DFT results

| compound | system | functional | remark | segregation energy from a substitutional site in bulk Cu (negative if bound) [eV] |
|---|---|---|---|---|
| W dopant at the fcc-Cu Σ17[001](410) STGB | substituting for Cu 1.9 Å from the boundary plane, one solute atom per 0.79 nm² | r2SCAN | this method missed its lab check | -0.21 |